Simulation summary

* Mn3N (space group P6322, #182): r²SCAN formation energy -0.34 eV per atom; vs measured: Mn3N (phase not stated): formation enthalpy = -31.2 kcal/mol (298 K)
* I4/mmm Ca4As2O(001) on P42/mnm SnO2(110), fit 2: r2SCAN+rVV10 work of separation 1.20 J/m², shortest distance across 2.24 Å, interface dipole -2.10 eV
* fcc palladium(100)/cubic MgSe2(100) junction: r2SCAN+rVV10 (remark: this method failed a lab check: work of separation) work of separation 2.03 J/m²
* hexagonal indium nitride (0001)A/hexagonal molybdenum ditelluride (0001) junction: r2SCAN+rVV10 work of separation 0.866 J/m², shortest distance across 1.99 Å
* R-3c AlF3(10-14) on I4/mmm CaO2(001): r2SCAN+rVV10 work of separation 0.586 J/m², shortest distance across 1.86 Å, interface dipole 1.45 eV
* sodalite-type tetracalcium trialuminate (100) on top of cubic sodium chloride (100): r2SCAN+rVV10 with HSE06 band edges valence offset (film less substrate) 0.383 eV, conduction offset (film less substrate) -0.706 eV
* cubic scandium antimonide (100)/monoclinic Bi2Se3O10(110) junction, coincidence cell 2: r2SCAN+rVV10 shortest distance across 1.98 Å, interface dipole 0.281 eV
* tetragonal AlGaAs2(100) [zincblende (110)]/cubic chromium nitride (100) junction: r2SCAN+rVV10 work of separation 1.05 J/m², shortest distance across 1.95 Å, interface dipole 1.11 eV
* trigonal titanium ditelluride (0001)/rock-salt lithium fluoride (100) junction: r2SCAN+rVV10 shortest distance across 3.36 Å, interface dipole 0.416 eV
* hcp thallium(0001) on a hexagonal tungsten disulfide (0001) substrate: r2SCAN+rVV10 with HSE06 band edges (remark: this method failed a lab check: a barrier's change between two metals on one substrate) electron barrier 0.356 eV, hole barrier 1.15 eV
* fcc gold(100)/tetragonal boron arsenate (100) junction: r2SCAN+rVV10 shortest distance across 2.50 Å, interface dipole 0.118 eV
* antimony–aluminum arsenide (001) interface: r2SCAN with HSE06 band edges (remark: this method failed a lab check: a barrier's change between two contacts on one III–V crystal; this method failed a lab check: a barrier's change between two nitrides or other such compounds on Si or Ge) electron barrier 0.622 eV, hole barrier 1.37 eV